Simulation summary

formula  space group  method  remark  computed band gap [eV]
Dy2SiTe  P63/mmc  r²SCAN  4f levels left out  0.0
ordered Sn0.1Ge0.8Si0.1  I-4  HSE  -  0.8
Mn3B  Cmcm  r²SCAN  -  0.0
SrMg2Sb2  P-3m1  HSE  -  1.5